Calculated properties

r2SCAN run on C12 Sc17 Ti1 (space group C2, No. 5) finished: density of states within about 0.4 eV of the Fermi level = 0.622 states/eV per atom
HSE06 run on Ir2 Mg1 Rh1 Y3 Zn2 (space group Amm2, No. 38) finished: density of states within about 0.4 eV of the Fermi level = 0.413 states/eV per atom
rSCAN run on P1 Pd12 S15 Y4 (space group R32, No. 155) finished: density of states within about 0.4 eV of the Fermi level = 0.260 states/eV per atom
r²SCAN+SOC run on Hf6 N1 O1 (space group R-3, No. 148), neutral vacant N site (Va_N), supercell size: 32 atoms finished: density of states within about 0.4 eV of the Fermi level = 0.471 states/eV per atom
r²SCAN+D3(BJ)-ATM run on TaW3MoN5 (space group P3m1), neutral Mo-on-W antisite (site 1 of 3), 40-atom cell finished: density of states within about 0.4 eV of the Fermi level = 0.448 states/eV per atom
LDA (VWN) run on β-W-type Nb3In finished: density of states within about 0.4 eV of the Fermi level = 1.367 states/eV per atom
PBEsol run on ZnV2O4 (space group I41/amd), Cd substituting for Zn, 1 in 4 (remark: not the ground state) finished: density of states within about 0.4 eV of the Fermi level = 0.613 states/eV per atom, spin polarisation near the Fermi level = 75.53 %, net spin moment of the cell = 15.61 μB, largest spin moment on one atom = 1.574 μB
optB88-vdW run on SrAuSi (space group P-3m1), Ba substituting for Sr, 1 in 18 finished: density of states within about 0.4 eV of the Fermi level = 0.630 states/eV per atom
r²SCAN+SOC run on Au1 Pd2 Zr1 (space group I4/mmm, No. 139), substitutional Ag on the Pd site (Ag_Pd), sublattice concentration 1/16 finished: density of states within about 0.4 eV of the Fermi level = 0.342 states/eV per atom
r²SCAN+SOC run on Cu1 Ga3 Hf3 (space group C2/m, No. 12), substitutional Ta on the Hf site (Ta_Hf) (9-fold site), dopant: Ta, 16.7% finished: density of states within about 0.4 eV of the Fermi level = 0.504 states/eV per atom
N12-SX run on Ag2 Al7 Ca3 (space group R-3m, No. 166) finished: density of states within about 0.4 eV of the Fermi level = 0.309 states/eV per atom
r2SCAN run on Ga4 Hf1 V2 (space group I4/mmm, No. 139), neutral vanadium antisite on the Hf site, supercell size: 28 atoms (remark: doubtful) finished: density of states within about 0.4 eV of the Fermi level = 0.455 states/eV per atom, net spin moment of the cell = 1.653 μB, largest spin moment on one atom = 2.311 μB